First-principles data

RPBE//rev-vdW-DF2 gives SiHOH(a) → OH(a) + SiH(a) on the molybdenum (321) surface (remark: not checked against measurements) a reaction energy with each species adsorbed separately of -0.66 eV.

optB88-vdW//rev-vdW-DF2 predicts that the O-transfer step from adsorbed RuO(CH2CHCHCH2) to the Ru(10-15) surface, RuO(CH2CHCHCH2)* → Ru(CH2CHCHCH2)* + O* (remark: this method puts whole depositions too far uphill; a bond is so stretched that an adsorbate may be little more than its pieces) has a reaction energy with each species adsorbed separately of -0.49 eV.